DFT results

Task: estimate the BEEF-vdW, on RPBE's structures result for the (110) face of titanium diphosphide (I4/mcm, tetragonal).
Answer: adsorption energy of H by BEEF-vdW -0.01 eV, adsorption energy of OH by BEEF-vdW -0.59 eV and adsorption energy of H less that of OH by BEEF-vdW 0.58 eV

Task: estimate the BEEF-vdW, on RPBE's structures result for the (001) face of alpha-nickel diarsenide.
Answer: adsorption energy of H by BEEF-vdW 0.25 eV